Task: estimate the HSE06 (relaxed in HSE06) result for H interstitial in 4:1:1 (In:Ga:Zn) amorphous In-Ga-Zn oxide (E_F = E_CBM, μ = ½E(H2)) (remark: a learned potential made the glass; not checked against measurements).
Answer: standard deviation of the site-dependent formation energy for the charge state q = +1 0.18 eV and standard deviation of E_form across sites for q = -1 (only the hydride included at q = -1) 0.28 eV

Q: What does DD-PBE0 give for interstitial hydrogen in amorphous InGaZnO4 quenched at 270 K/ps (E_F = E_CBM, μ = ½E(H2)) (remark: a learned potential made the glass; not checked against measurements; some of its traps are shallow in r2SCAN, and may ionise in a larger cell)?
A: The standard deviation of the site-dependent formation energy for the charge state q = -1 is 0.46 eV.

Task: estimate the r²SCAN result for F interstitial in 3:2:1 (In:Ga:Zn) amorphous In-Ga-Zn oxide (E_F = E_CBM, μ = ½E(F2)) (remark: a learned potential made the glass; not checked against measurements).
Answer: standard deviation of the site-dependent formation energy for the charge state q = -1 0.25 eV

Task: estimate the r²SCAN result for a substitutional nitrogen impurity (N_O) in an amorphous oxide of In and Zn in the atomic ratio 1:2 (E_F = E_CBM, μ referenced to ½N2 and ½O2) (remark: a learned potential made the glass; not checked against measurements, and a related check on crystals missed).
Answer: standard deviation of the site-dependent formation energy for the charge state q = +1 0.35 eV and standard deviation of the site-dependent formation energy for the charge state q = -1 0.27 eV

Task: estimate the r²SCAN result for the nitrogen-on-oxygen substitutional defect in In2O3 (amorphous) (E_F = E_CBM, μ referenced to ½N2 and ½O2) (remark: a learned potential made the glass; not checked against measurements, and a related check on crystals missed; a single hole may be bound too weakly).
Answer: standard deviation of the site-dependent formation energy for the charge state q = 0 0.24 eV

Q: What does HSE06 (relaxed in HSE06) give for interstitial O in amorphous In-Zn oxide (In:Zn = 2:1) (Fermi level at the conduction band minimum, against ½O2) (remark: a learned potential made the glass; not checked against measurements, and a related check on crystals missed)?
A: The standard deviation of the site-dependent formation energy for the charge state q = 0 is 0.20 eV, the standard deviation of the site-dependent formation energy for the charge state q = -1 is 0.19 eV and the standard deviation of the site-dependent formation energy for the charge state q = -2 is 0.22 eV.

Q: What does DD-PBE0 give for oxygen vacancy in amorphous indium–zinc oxide (In:Zn atomic ratio 1:1) (E_F = E_CBM, μ = ½E(O2)) (remark: a learned potential made the glass; not checked against measurements)?
A: The standard deviation of the site-dependent formation energy for the charge state q = +2 is 0.66 eV.

Q: What does HSE06 (relaxed in HSE06) give for an O vacancy holding one H in amorphous In-Ga-Zn oxide (In:Ga:Zn = 1:3:6) (Fermi level at the conduction band minimum, against ½O2 and ½H2) (remark: a learned potential made the glass; not checked against measurements; some of its traps are shallow in r2SCAN, and may ionise in a larger cell)?
A: The standard deviation of the site-dependent formation energy for the charge state q = -1 is 0.34 eV.

Task: estimate the r²SCAN result for N on O's site in amorphous Ga-Zn oxide (Ga:Zn = 1:5) (Fermi level at the conduction band minimum, against ½N2 and ½O2) (remark: a learned potential made the glass; not checked against measurements, and a related check on crystals missed).
Answer: standard deviation of the site-dependent formation energy for the charge state q = +1 0.57 eV and standard deviation of the site-dependent formation energy for the charge state q = -1 0.27 eV

Q: What does DD-PBE0 give for interstitial Cl in amorphous Ga2O3 (Fermi level at the conduction band minimum, against ½Cl2) (remark: a learned potential made the glass; not checked against measurements)?
A: The standard deviation of the site-dependent formation energy for the charge state q = -1 is 0.30 eV.